Calculated properties

crystal & system & theory & remark & electron affinity [eV] \\
\hline
lead selenide & free-standing 2D crystal, biaxially strained in plane by +1.2% & HSEsol & - & 3.27 \\
ordered W$_{0.5}$Mo$_{0.5}$Te$_{2}$ & free-standing 2D crystal & HSE06@PBE & - & 3.35 \\
GeP & sheet, -1.2% biaxial strain in its plane & HSE06@PBE & - & 3.58 \\
platinum disulfide & free-standing 2D crystal & HSE06@PBE & - & 4.43 \\
bismuth sulfide & free-standing 2D crystal & PBE & - & 5.36 \\
Al4Se3S & sheet & PBE & - & 3.90 \\
ordered GaSe$_{0.75}$S$_{0.25}$ & free-standing 2D crystal & PBE+D3(BJ) & doubtful & 3.95 \\
Sb4S3Se3 & sheet & LDA & - & 5.42 \\
TiZr2S6 & sheet, +2.4% uniaxial strain in its plane, at right angles to a shortest lattice vector & PBEsol & - & 5.61 \\
BiSbS3 & sheet, +1.5% uniaxial strain in its plane, at right angles to a shortest lattice vector, other dimensions held & LDA & doubtful & 5.38 \\
Mg$_{2}$SnSe$_{6}$O & free-standing 2D crystal & r2SCAN+D3(BJ) & doubtful & 4.61 \\
ordered TiSe$_{1.5}$S$_{0.5}$ & free-standing 2D crystal, biaxially strained in plane by +3% & r2SCAN & - & 5.72 \\
tin monosulfide & free-standing 2D crystal & vdW-DF2 & - & 3.19 \\
ordered HfSe$_{1.5}$Te$_{0.5}$ & free-standing 2D crystal, biaxially strained in plane by +1.6% & PBEsol & - & 4.95 \\
AsSbSeTe2 & sheet & WC & doubtful & 4.21 \\
HfZrSn2S8 & sheet & LDA & - & 5.61 \\
indium monosulfide & free-standing 2D crystal & HSE06 & - & 4.01 \\
Ga2SeS & sheet, +4.5% biaxial strain in its plane & PBE & doubtful & 4.58 \\
Sb$_{2}$SeTe$_{2}$ & free-standing 2D crystal, uniaxial Δa/a$_{0}$ = +0.5%, with a the shortest lattice vector & PBE+D3(BJ)+SOC & doubtful & 4.84 \\
GeBiInTe$_{4}$ & free-standing 2D crystal & LDA & doubtful & 5.23 \\
Hf$_{2}$TiS$_{6}$ & free-standing 2D crystal & TPSS & - & 5.55 \\
B2PN & sheet, -3% biaxial strain in its plane & r2SCAN & - & 2.80 \\
Sb$_{4}$S$_{3}$SeTe$_{2}$ & free-standing 2D crystal, uniaxial strain ε$_{yy}$ = +2.4%, y in-plane and ⊥ shortest lattice vector & PBE+D3(BJ) & doubtful & 4.56 \\
ordered Cd$_{0.5}$Mg$_{0.5}$Cl$_{2}$ & free-standing 2D crystal, biaxially strained in plane by +1.6% & PBE+D3(BJ) & - & 3.81 \\
HfTiN$_{2}$Cl$_{2}$ & free-standing 2D crystal & PBEsol & doubtful & 5.49 \\
Zr$_{3}$Se$_{5}$S & free-standing 2D crystal & revTPSS & - & 5.16 \\
ordered In$_{0.75}$Ga$_{0.25}$Te & free-standing 2D crystal & PBE+D3(BJ) & - & 4.14 \\
HfZrTiSe$_{6}$ & free-standing 2D crystal, biaxially strained in plane by +1.5% & WC & - & 5.28 \\
AlN & sheet & rSCAN & - & 2.21 \\
germanium monosulfide & free-standing 2D crystal & PBE & doubtful: it relaxed to a cell whose proportions differ from the given one's by over 8% & 3.34 \\
GeBi$_{2}$Te$_{4}$ & free-standing 2D crystal, biaxially strained in plane by +1% & HSEsol & doubtful & 5.01 \\
CuF2 & sheet, +1.2% biaxial strain in its plane & PBE & - & 6.85 \\